transition-state theory on r2SCAN+rVV10 with PBEsol's prefactor run on isolated Zn adatom at the A step of stepped Pd(111) (square microfacet) (remark: this method missed its lab check on barriers; the slab's magnetism may be an artefact) finished: rate per path of hopping on the terrace (25 °C) = 1.6e+10 s⁻¹, rate per path of hopping on the terrace (100 °C) = 4.3e+10 s⁻¹
DD-PBE0 on HSE06 geometries run on m-ZrO₂, zirconium-site strontium next to zirconium-site tantalum, charge -2, spin 1/2, about C1 symmetry, nucleus: Zr with 7 O at 2.06 to 2.27 Å, 3.42 Å from the atom with the most spin (remark: not checked against measurements) finished: quadrupole coupling eQVzz/h of ⁹¹Zr = -23.4 MHz
r2SCAN+rVV10 run on SiH₂Cl₂ at the β-Si₃N₄(0001) surface with Cl and NH densities of 6.0 and 6.0 per nm², molecular adsorbate, areal density 0.67 nm⁻² finished: deformation energy of the surface = 0.00 eV, deformation energy of the adsorbate = 0.00 eV, interaction energy of the deformed adsorbate and surface = -0.24 eV, nonlocal dispersion term of the adsorption energy = -0.18 eV, zero-point energy change on adsorption = 0.01 eV, highest harmonic wavenumber of the adsorbate = 2278 cm-1
harmonic transition-state theory on optB88-vdW//rev-vdW-DF2 run on reaction Mo((CH3)3CN)2Cl2* → Mo((CH3)3CN)2Cl* + Cl* on Mo(110) precovered with 2.3 (CH3)3CN per nm², simulation cell of 1.75 nm² in the surface plane (remark: the same calculation in rev-vdW-DF2 missed its lab check on clean surfaces' barriers; it may split as it lands; the saddle has no imaginary mode on a rigid slab; may be too fast, as any rise to the separated fragments isn't counted) finished: log10 of the forward rate constant in s⁻¹ (200 °C) = 11.7, log10 of the forward rate constant in s⁻¹ (300 °C) = 11.9, log10 of the forward rate constant in s⁻¹ (400 °C) = 12.1
LAK on r2SCAN geometries run on amorphous In-Zn-O with In:Zn = 5:1, O atom (bonded to 3 In and 1 Zn; 2.43 Å from the defect) at an O vacancy holding two H (charge +2; as one H on metal and a hydroxyl; the missing O was bonded to 3 In; nearest metals In at 2.0 Å, In at 2.3 Å, In at 2.7 Å, Zn at 2.8 Å and In at 3.5 Å) (remark: such values missed their lab check; a learned potential made the glass) finished: quadrupole coupling C_Q of ¹⁷O = 2.52 MHz
PBE0-D3(BJ)/SMD//B3LYP-D4 run on the aqueous cleavage of the Si-O bond of Si(CH3)F2-OSiH3 (a cluster model of a low-k organosilicate) by HF, 3 further explicit waters, etchant at 1 mol/L, an alternative to the lowest path found, associative path (remark: this method missed its lab check) finished: Gibbs energy barrier at 25 °C (largest rise from the reactants or any minimum reached first) = 56.0 kJ/mol
HSE06 run on ordered AlSb₀.₁₂₅As₀.₈₇₅ (F4̄3m), antimony-site chlorine, alloy with ordered site occupancies (remark: a charge may not be stable) finished: transition level above valence band (+2/+1) = 1.30 eV, transition level below conduction band (+2/+1) = 0.37 eV, transition level above valence band (+1/0) = 1.39 eV, transition level below conduction band (+1/0) = 0.27 eV
RPBE on rescaled rev-vdW-DF2 geometries run on outward diffusion of O at the Ir(111) surface, the most weakly bound atom of an adsorbed layer of 5.2 O atoms/nm² (3 per cell), with the others left on the surface, from its most stable site 2.15 to 4.3 Å deep to that up to 2.15 Å deep (remark: not checked against measurements; not the effective barrier, as the route passes a lower minimum that would trap the atom) finished: energy of the saddle point relative to the starting site (without zero-point energy) = 1.78 eV
r2SCAN+rVV10//rev-vdW-DF2 run on reaction of adsorbed NH₃ with adsorbed F to give adsorbed NH₂ and adsorbed HF on Ru(0001) pre-covered with 11.8 F atoms per nm², simulation cell of 1.02 nm² in the surface plane (remark: not checked against measurements; an adsorbed state may be short-lived) finished: reaction energy (each species adsorbed separately) = 0.28 eV
LAK on r2SCAN geometries run on amorphous Ga-Zn oxide (Ga:Zn = 5:1), O atom (bonded to 3 Ga; 3.00 Å from the defect) at an O vacancy (charge +2; the missing O was bonded to 3 Ga; nearest metals Ga at 2.0 Å, Ga at 2.1 Å, Ga at 2.7 Å, Ga at 2.7 Å and Zn at 3.2 Å) (remark: such values missed their lab check; a learned potential made the glass) finished: quadrupole coupling C_Q of ¹⁷O = 4.53 MHz
HSE06 run on interstitial Zr inside the layer in free-standing monolayer ZrNCl (β) (remark: the same atoms are lower as another defect; such sites, shapes and spins missed their lab check) finished: net spin moment (charge +2) = 2 μB, net spin moment (charge +1) = 1 μB, net spin moment (charge 0) = 0.0 μB
r2SCAN run on β-Ga₂O₃ (C2/m), gallium-site lithium next to oxygen-site nitrogen, charge +2, at a 3-fold site of O and a 4-fold site of Ga, C1 symmetry, local vibrational mode: the 2nd highest of 3, an asymmetric O-N-O stretch finished: share of the mode's kinetic energy (on the defect's N) = 0.63, share of the mode's kinetic energy (on an O 1.35 Å from the defect's N) = 0.18, share of the mode's kinetic energy (on an O 1.34 Å from the defect's N) = 0.12
harmonic transition-state theory on RPBE//rev-vdW-DF2 run on surface reaction HN(CH₃)₂* → N(CH₃)₂* + H* over η2-CuAl(001) (Al/Cu termination, b < c < a setting) finished: log10 of the forward rate constant in s⁻¹ (200 °C) = 3.9, log10 of the forward rate constant in s⁻¹ (300 °C) = 5.6, log10 of the forward rate constant in s⁻¹ (400 °C) = 6.7, log10 of the backward rate constant in s⁻¹ (300 °C, per site at unit coverages) = 5.5, log10 of the reaction probability per collision from the gas (300 °C) = -6.2
r2SCAN molecular dynamics run on α-cristobalite SiO₂(101), 2.4 nm⁻² OSiMe3 + 2.4 nm⁻² OH, one impact of a neutral 50 eV Ar atom, incident along the normal, on a line that passes 1.79 Å from H 0.4 Å above the top and 1.19 Å from H 0.1 Å below the top, slab at 0 K, depths below the host's highest atom, negative above it (remark: the slab is thin for this impact; one trajectory, not a mean) finished: depth of the projectile (at 26.5 fs) = 0.83 Å, depth of the projectile (at 30.9 fs) = 1.48 Å, depth of the projectile (at 43.6 fs) = 3.07 Å, depth of the projectile (at 50.5 fs) = 3.40 Å, depth of the projectile (at 138.5 fs) = 4.82 Å, depth of the projectile (at 260.4 fs) = 5.36 Å
r2SCAN run on NiSi (Pnma), iridium diffusion via vacancies, Ni-site species + V_Ni pair, cell setting with b < a < c (remark: not checked against measurements) finished: solute-vacancy binding energy (positive if they attract) = 0.13 eV
binary-encounter-Bethe (BEB) theory on G0W0 levels//ωB97X-D3(BJ) run on gaseous SiCl2(NHMe2), name: dichloro(dimethylamine)silicon (remark: not checked against measurements) finished: electron energy at the peak of the ionization cross section = 67 eV
DD-PBE0 on HSE06 geometries run on wurtzite AlN (P63mc), Hf on Al's site next to a vacancy of Al, charge +1, spin 3/2, about Cs symmetry (remark: the ground state is unsure) finished: net spin on all the Al atoms = 0.03 electrons, net spin on all the Hf atoms = -0.01 electrons, net spin on all the N atoms = 2.98 electrons
r2SCAN run on α-SnO (P4/nmm), oxygen-site nitrogen, charge -1, S4 but nearly D2d symmetry finished: mean distance from N to 4 Sn neighbours (for the defect's N) = 2.171 Å, net spin moment = 0 μB
r2SCAN run on a-InGaZnO (In:Ga:Zn = 1:1:4), O atom (bonded to 1 Ga and 3 Zn; 3.37 Å from the defect) at an O vacancy (charge +2; the missing O was bonded to 1 Ga and 3 Zn; nearest metals Ga at 1.8 Å, Zn at 2.0 Å, Zn at 2.3 Å, Zn at 2.5 Å and Ga at 2.9 Å) (remark: not checked against measurements; a learned potential made the glass; without the cell's charged background, about 0.2 eV higher per unit of positive charge; with the core hole its sign may differ) finished: initial-state O 1s binding-energy shift (relative to its element's mean in the defect-free film) = 0.82 eV, initial-state O 1s binding-energy shift (relative to the same atom without the defect) = 0.20 eV
DD-PBE0 on HSE06 geometries run on monoclinic HfO₂, hafnium-site tungsten next to the oxygen self-interstitial, charge +1, spin 1/2, about C1 symmetry, nucleus: Hf with 8 O at 2.05 to 2.36 Å, 2.11 Å from the atom with the most spin (remark: this charge is never the stable one) finished: net spin on the atom (in its Voronoi cell) = -0.015 electrons
HISS run on interstitial O atom in the vicinity of the a-SiO₂/a-InGaZnO₄ interface, in a-InGaZnO₄, 5.7 Å from interface 1, bonded to 1 In, 1 O and 1 Zn for q = +2, to 2 Ga, 1 In and 1 Zn for q = -2 (remark: one site in one model; shallow levels aren't counted; includes a wider rearrangement of the stack; the defect moves or rebonds away from this site; its depth differs with its charge) finished: stable charge with the Fermi level at the VBM of amorphous InGaZnO4 = 2 e, stable charge with the Fermi level at the CBM of amorphous InGaZnO4 = -2 e
r2SCAN with half a core hole run on amorphous In-Ga-Zn oxide (In:Ga:Zn = 10:1:1), O atom (neighbours In at 2.05 Å (which has 6 O), In at 2.10 Å (5 O), In at 2.10 Å (5 O); 2.07 Å from the defect) at an O vacancy (charge +2; the missing O was bonded to 3 In; nearest metals In at 1.8 Å, In at 2.4 Å, In at 2.5 Å, In at 3.2 Å and In at 3.3 Å), 1 eV broadening, energy scale calibrated to ZnO's measured peak (remark: such values missed their lab check; a learned potential made the glass) finished: peak energy of the O K-edge absorption (5th of 5 peaks) = 545.5 eV
detailed balance with unit sticking on optB88-vdW//rev-vdW-DF2 run on cyclo[C(CH₃)(SiI₃)CHCHCHCH] adsorbed on Si-terminated ZrSi₂(021) (axes c < a < b) (remark: the same calculation in rev-vdW-DF2 missed its lab check on binding energies) finished: log10 of the desorption rate constant in s⁻¹ (200 °C) = 6.2, log10 of the desorption rate constant in s⁻¹ (300 °C) = 8.6, log10 of the desorption rate constant in s⁻¹ (400 °C) = 10.2
HSE06 run on interstitial O atom in the vicinity of the a-HfO₂/a-In₂O₃ interface, 6.8 Å deep in the a-In₂O₃ layer measured from interface 1, with bonds to 1 In and 2 O when charged +2, and to 4 In when charged -2 (remark: one site in one model; a metastable level; the glass itself may hold the carrier; the defect moves or rebonds away from this site; its depth differs with its charge; this method missed its lab check; includes rebonding) finished: mass-weighted displacement ΔQ between the charge states (+2/+1) = 23.3 amu^½ Å
r2SCAN-D4/SMD//B3LYP-D4 with no outer waters run on aqueous conversion of [HfF4(H2O)4] (dodecahedral, singlet) to [HfF4(H2O)3] (capped trigonal prismatic, singlet), balancing H2O in the liquid state (remark: not checked against measurements) finished: standard Gibbs energy change at 25 °C = -10.6 kJ/mol
LAK on r2SCAN geometries run on a-InGaZnO (In:Ga:Zn = 5:1:6), O atom (bonded to 3 In and 1 Ga; 3.58 Å from the defect) at an O vacancy holding two H (charge 0; as two H on metals; the missing O was bonded to 1 In and 2 Zn; nearest metals Zn at 1.9 Å, In at 2.1 Å, Zn at 2.1 Å, Zn at 2.8 Å and Zn at 3.0 Å) (remark: such values missed their lab check; a learned potential made the glass; includes a lasting rearrangement of the glass) finished: quadrupole coupling C_Q of ¹⁷O = -1.71 MHz
harmonic transition-state theory on RPBE//rev-vdW-DF2 run on reaction Rh(cod)(Cp)* → Rh(cod)* + (Cp)* on Rh(211) precovered with 1.1 (Cp) per nm², 1.78 nm² cell, cod: 1,5-cyclooctadiene (remark: an adsorbate's ring lies on the surface, and has nearly left its metal; may be too fast, as any rise to the separated fragments isn't counted; the reactant is unbound in this method, so this means little) finished: log10 of the forward rate constant in s⁻¹ (200 °C) = 12.0, log10 of the forward rate constant in s⁻¹ (300 °C) = 12.3, log10 of the forward rate constant in s⁻¹ (400 °C) = 12.4
HSE06 run on two P atoms substituting for neighbouring Se atoms in the same atomic plane of free-standing monolayer 2H-WSe₂ (remark: depends on the cell's size; such values missed their lab check) finished: transition level above valence band (+1/0) = -0.27 eV, transition level below conduction band (+1/0) = 2.34 eV, transition level relative to the vacuum level (+1/0) = -5.74 eV
r2SCAN run on Ti2CN (I41/amd), Cd on Ti's site, an ordered alloy (remark: not checked against measurements) finished: solution energy (against bulk Cd and bulk Ti) = 6.63 eV
transition-state theory on HSE06-D3(BJ) on r2SCAN+rVV10 geometries run on single Br atom on free-standing graphene with a divacancy whose 4 edge carbons are substituted by N (remark: not checked against measurements; the atom probably desorbs more easily than it passes; rough, by a factor of ten or more; no tunnelling) finished: log10 of the rate of crossing the barrier through the sheet in s⁻¹ (from where it lands, 25 °C) = -50.3, log10 of the rate of crossing the barrier through the sheet in s⁻¹ (from where it lands, 400 °C) = -16.1
r2SCAN run on C-type Sc₂O₃, oxygen-site nitrogen next to an oxygen vacancy defect, most stable geometry for each charge state (remark: the supercell may bias an open shell's anisotropy; not checked against measurements) finished: slope of the formation energy with tensile biaxial strain in the (001) plane (charge 0, minimum over orientations) = -41 meV/%, slope of the formation energy with tensile biaxial strain in the (001) plane (charge 0, maximum over orientations) = -27 meV/%, slope of the formation energy with tensile strain under uniaxial stress along [110] (charge 0, minimum over orientations) = -32 meV/%, slope of the formation energy with tensile strain under uniaxial stress along [110] (charge 0, maximum over orientations) = 0 meV/%
rev-vdW-DF2 run on reaction Ru(Me-amd)2(CO)* → Ru(Me-amd)(CO)* + Me-amd* on Al/Ru-terminated RuAl(110), Me-amd: N,N'-dimethylacetamidinate finished: Ru-N distance in the transition state (breaking bond) = 2.97 Å, magnitude of the transition state's imaginary frequency (rigid slab) = 126 cm-1, net Bader charge on the adsorbate in the transition state = -1.58 e, zero-point correction to the forward barrier = -0.05 eV